At the r2SCAN+rVV10//rev-vdW-DF2 level, CH3C(CH)O* → CH3C(C)O* + H* on Ru(10-15) (remark: the same calculation in rev-vdW-DF2 missed its lab check; the top lies below the separated reactants or products) shows an activation energy from the adsorbed reactant of -0.01 eV.
According to HSE06, H_i close to the Si(001)–Si4O5N2 boundary (Δz = 2.5 Å into Si from interface 2, 2 Si bonded in the +1 state, 1 Si in the -1 state) (remark: one site in one model; shallow levels aren't counted; its depth differs with its charge) has a charge state of lowest formation energy with EF at the silicon valence band edge of 1 e and a stable defect charge at the n-type limit of the Si gap (EF = E_CBM) of -1 e.
At the HSE06 on r2SCAN geometries level, an O atom (bonded to 2 In and 2 Zn; 3.72 Å from the defect) at interstitial H (charge -1; as a hydroxyl; nearest metals Zn at 2.3 Å, Zn at 2.3 Å, Zn at 2.4 Å, Zn at 2.5 Å and Zn at 2.7 Å) in amorphous In-Zn mixed oxide with a molar In-to-Zn ratio of 1:3 (remark: such values missed their lab check; a learned potential made the glass; it may ionize in a larger cell; metals trap two of the electrons, and in HSE06 such forms are almost never as stable as charge +1; includes a lasting rearrangement of the glass) shows an oxygen-17 quadrupolar coupling C_Q of -3.64 MHz.
According to RPBE//rev-vdW-DF2, an adlayer of C2H5 on W(110) (1.14 nm² cell) has an E_f per adsorbate at 8.8 nm⁻² (average, referenced to CH4(g) and H2(g)) of 2.41 eV.
According to optB88-vdW//rev-vdW-DF2, the reaction H2* + Cl* → HCl* + H* on Ir(111) precovered with 5.8 I per nm² (cell cross-section 1.03 nm^2) (remark: the same calculation in rev-vdW-DF2 missed its lab check on clean surfaces' barriers; it binds differently on the clean surface; the clean surface's value is doubtful) has a ΔETS relative to the clean surface (gas-phase reference for both) of 0.41 eV.
According to r²SCAN, a Zn atom (bonded to 4 O; 3.22 Å from the defect) at an O vacancy holding two H (charge 0; as two H on metals; the missing O was bonded to 2 In and 2 Zn; nearest metals Zn at 2.0 Å, In at 2.1 Å, In at 2.2 Å, Zn at 2.5 Å and Zn at 3.4 Å) in amorphous 2:1:1 indium-gallium-zinc oxide (remark: not checked against measurements; a learned potential made the glass; with the core hole its sign may differ) has an initial-state Zn 1s binding energy relative to the average for zinc in the defect-free film of 0.06 eV and a ΔEB(Zn 1s, initial state) with respect to the same site in the defect-free cell of 0.19 eV.
According to harmonic transition-state theory on optB88-vdW//rev-vdW-DF2, the reaction MoCp(CO)2* → Mo(CO)2* + (Cp)* on Mo(110) precovered with 11.4 O per nm² (cell cross-section 1.75 nm^2) (remark: the same calculation in rev-vdW-DF2 missed its lab check on clean surfaces' barriers; the layer rearranges into a higher form than its reference, and a lower one may exist; the layer has a lower arrangement that the search missed; the barrier may be far too high, as the path may not begin at the reactant's lowest pose) has a base-10 logarithm of the per-site reverse rate constant in s⁻¹ at 300 °C and unit coverages of -4.3.
At the ωB97M-V//PBE0-D3(BJ) level, the gas-phase reaction [Zn(OH)2]2 → 2 Zn(OH)2 (remark: not checked against measurements) shows a ΔH_298K of dissociation of 150.2 kJ mol⁻¹, a reaction free energy at 298 K and 1 bar of 102 kJ mol⁻¹, a reaction free energy at 500 K and 1 bar of 68 kJ mol⁻¹ and a reaction free energy at 700 K and 1 bar of 34 kJ mol⁻¹.
According to RPBE//rev-vdW-DF2, dissociation of adsorbed CH3C(CH2)CH2 into CH3C(CH)CH2* and H* on Si-terminated Mo3Si(110) (remark: not checked against measurements) has a reaction energy E_rxn, non-interacting separate adsorbates of 0.47 eV.
At the LAK on r2SCAN geometries level, an O atom (bonded to 1 Ga and 2 Zn; 2.86 Å from the defect) at an O vacancy holding two H (charge +2; as one H on metal and a hydroxyl; the missing O was bonded to 3 In and 1 Zn; nearest metals Zn at 1.7 Å, In at 2.2 Å, In at 2.3 Å, In at 2.5 Å and Zn at 3.0 Å) in InGaZnO4 (amorphous) (remark: such values missed their lab check; a learned potential made the glass) shows an oxygen-17 quadrupolar coupling C_Q of 3.25 MHz.
At the DD-r2SCAN level, Pt on Si's site in 4H-SiC (space group P63mc) (on the hexagonal site of Si, net spin 2 μB at charge 0 and 3 μB at charge -1) (remark: the spin is unsure) shows a mass-weighted structural difference ΔQ = (Σ mi ΔR_i²)^½ between charge states 0 and -1 of 0.68 amu^½ Å and a largest atomic displacement between the 0 and -1 charge states of 0.07 Å.
At the RPBE//r2SCAN+rVV10 level, the etch step (*O)2SiF2 + CHF3(g) → (*O)SiF3 + *OCHF2 (CHF3 breaking the Si-O back bond) on F-covered SiO2(0001) (α-quartz, 9.7 F/nm²) (supercell cross-section 1.44 nm²) (remark: not checked against measurements) shows a binding energy of the reactant to the surface (negative if bound) of 0.12 eV, a reaction energy ΔEr (product relative to isolated reactants) of 2.40 eV and a reaction energy ΔE at the best site identified (product minus isolated reactants) of 1.78 eV.